Computed values

[DFT (r2SCAN)] calcium stannate [Cmcm, orthorhombic]: CBM effective mass = 0.35 m_0
[hybrid DFT (HSE06)] Zn3MgHg2Be6Te12 [Cm, monoclinic] (remark: doubtful): CBM effective mass = 0.37 m_0
[AK13] HfCdN2 [P3m1, trigonal]: CBM effective mass = 0.27 m_0
[r²SCAN+rVV10] ZrSnPtS6 [Cm], sheet, 1 layer: CBM effective mass = 0.88 m_0
[DFT (r2SCAN)] Pb5S2SeTe2 [C2/m] (remark: doubtful): CBM effective mass = 0.16 m_0
[GLLB-SC] Bi2STeI2 [Pm, monoclinic]: CBM effective mass = 0.31 m_0
[optB88-vdW] TiZr2S4Se2 [Cm, monoclinic], nanosheet, layer count 2 (remark: doubtful): CBM effective mass = 0.57 m_0
[hybrid DFT (HSE06)] MgCa2O3 [P-3m1, trigonal]: CBM effective mass = 0.65 m_0